crystal; space group; system; functional; remark; axial ⁹¹Zr hyperfine coupling b (A∥ = a + 2b) [MHz]
monoclinic ZrO2; P2_1/c, #14; scandium-for-zirconium substitution complexed with a tantalum-for-zirconium substitution, charge +1, spin 1/2, about C1 symmetry, nucleus: Zr with 7 O at 2.06 to 2.23 Å, 2.2 Å from the atom with the most spin; hybrid DFT (HSE06); the isotropic part lacks core polarization; 0.64